DFT results

## CrMoB4 (P-6m2, no. 187)
PET-OMat-S (machine-learned potential) results
arithmetic mean of the Voigt and Reuss shear moduli: 222.3 GPa
Young's modulus (Voigt–Reuss–Hill average): 532.8 GPa
elastic stiffness coefficient c11: 583.9 GPa
elastic stiffness coefficient c12: 134.4 GPa
elastic stiffness coefficient c13: 148.1 GPa
elastic stiffness coefficient c33: 624.6 GPa

## HfWO4 (P21)
PET-MAD-S 1.6 (machine-learned potential) results
arithmetic mean of the Voigt and Reuss shear moduli: 87.71 GPa
Young's modulus (Voigt–Reuss–Hill average): 229.8 GPa
ν_H: 0.310
longitudinal wave velocity of the polycrystalline aggregate: 5.415 km/s
transverse acoustic velocity v_T in polycrystalline form: 2.842 km/s
Debye temperature from elastic wave velocities: 427.2 K

## Mn3Cu3ZnAl5 (P4mm, no. 99)
PET-OMat-S (machine-learned potential) results
arithmetic mean of the Voigt and Reuss shear moduli: 65.40 GPa
Young's modulus (Voigt–Reuss–Hill average): 167.5 GPa
elastic stiffness coefficient c11: 225.1 GPa
elastic stiffness coefficient c12: 64.27 GPa
elastic stiffness coefficient c13: 107.9 GPa
elastic stiffness coefficient c33: 144.7 GPa

## TiTaAl6 (Cmmm, no. 65)
EAM (force field) results
arithmetic mean of the Voigt and Reuss shear moduli: 21.10 GPa
Young's modulus (Voigt–Reuss–Hill average): 58.96 GPa
ν_H: 0.397
longitudinal wave velocity of the polycrystalline aggregate: 5.062 km/s
transverse acoustic velocity v_T in polycrystalline form: 2.089 km/s
Debye temperature from elastic wave velocities: 274.9 K

## Bi2ScAlO6 (R3, no. 146)
MACE-MPA-0 (machine-learned potential) results
arithmetic mean of the Voigt and Reuss shear moduli: 50.66 GPa
Young's modulus (Voigt–Reuss–Hill average): 128.8 GPa
elastic stiffness coefficient c11: 210.2 GPa
elastic stiffness coefficient c12: 92.83 GPa
elastic stiffness coefficient c13: 30.17 GPa
elastic stiffness coefficient c33: 148.9 GPa

## K4ZrCO6 (Imm2)
CHGNet 0.3.0 (machine-learned potential) results
arithmetic mean of the Voigt and Reuss shear moduli: 11.31 GPa
Young's modulus (Voigt–Reuss–Hill average): 30.46 GPa
ν_H: 0.347
longitudinal wave velocity of the polycrystalline aggregate: 4.269 km/s
transverse acoustic velocity v_T in polycrystalline form: 2.065 km/s
Debye temperature from elastic wave velocities: 261.0 K

## SiGe (P63/mmc, no. 194)
PET-MAD-S 1.6 (machine-learned potential) results
arithmetic mean of the Voigt and Reuss shear moduli: 32.68 GPa
Young's modulus (Voigt–Reuss–Hill average): 86.79 GPa
structural energy difference relative to the P-3m1 form: 470.4 meV atom⁻¹

## Ti3CN2 (P-3m1, no. 164)
PET-OMAD-S (machine-learned potential) results
arithmetic mean of the Voigt and Reuss shear moduli: 175.6 GPa
Young's modulus (Voigt–Reuss–Hill average): 431.1 GPa
elastic stiffness coefficient c11: 489.8 GPa
elastic stiffness coefficient c12: 140.4 GPa
elastic stiffness coefficient c13: 164.7 GPa
elastic stiffness coefficient c33: 457.2 GPa